Calculated properties

fluorite-type SiO2 [Fm-3m] | non-SCC DFTB (tight binding) | energy relative to the P212121 phase: 1594 meV atom⁻¹